First-principles data

* c-[C(CHO)CHCHCHCH]* + O* → c-[C(CO)CHCHCHCH]* + OH* on Rh(100): harmonic transition-state theory on r2SCAN+rVV10//rev-vdW-DF2 (remark: the same calculation in rev-vdW-DF2 missed its lab check on barriers) log10 of the forward rate constant in s⁻¹ (200 °C, per site at unit coverages) 2.9, log10 of the forward rate constant in s⁻¹ (300 °C, per site at unit coverages) 4.5, log10 of the forward rate constant in s⁻¹ (400 °C, per site at unit coverages) 5.7, log10 of the backward rate constant in s⁻¹ (300 °C, per site at unit coverages) 5.3
* the reaction Ru(Me-amd)2(CO)2* → Ru(Me-amd)2(CO)* + CO* on Ru(0001) precovered with 23.9 B per nm², 1.59 nm² cell, Me-amd: N,N'-dimethylacetamidinate: harmonic transition-state theory on optB88-vdW//rev-vdW-DF2 (remark: the same calculation in rev-vdW-DF2 missed its lab check on clean surfaces' barriers; the surface itself rearranges; the barrier may be too high, as the path starts above the reactants' lowest state; the search may have missed a lower arrangement of the layer; may be too fast, as any rise to the separated fragments isn't counted) log10 of the forward rate constant in s⁻¹ (200 °C) -17.4, log10 of the forward rate constant in s⁻¹ (300 °C) -12.2, log10 of the forward rate constant in s⁻¹ (400 °C) -8.5